reaction Ir(MeCp)(cod)* + O* → Ir(MeCp)* + cyclo[CH(O)CH2CH2CHCHCH2CH2CH]* on Ir(100), cod: 1,5-cyclooctadiene
functional: optB88-vdW//rev-vdW-DF2
remark: the same calculation in rev-vdW-DF2 missed its lab check; the path may rise further; only an estimate, as no saddle converged; further bonds break past the saddle
activation energy Ea (reference: reactants adsorbed separately): 2.12 eV